| Formula | Case | Functional | Remark | b-axis relative permittivity between −1 and +1 MV/cm | Induced polarization along b at 1 MV/cm (stiffer sense) [μC/cm2] | Energy storage density at 1 MV/cm along b, in the stiffer direction [J/cm³] | b-axis polarization induced by a 1 MV/cm field of the softer polarity [μC/cm2] | Stored energy density U under an electric field of 1 MV/cm in the more polarizable sense along b [J/cm³] |
|---|---|---|---|---|---|---|---|---|
| perovskite SrZrO3 supercell of 8 formula units with 2 Zr replaced by Nb and 1 Sr removed | minimum-energy configuration among those sampled, fully optimized, P1 symmetry, a ≤ b ≤ c in pseudocubic notation, monodomain, clamped-cell response at 0 K | r²SCAN+rVV10 with PBEsol's Born charges and ε∞ | not checked against measurements; the cell is polar, so this may be a frozen ferroelectric's response | 54.1 | 4.66 | 2.30 | 4.75 | 2.37 |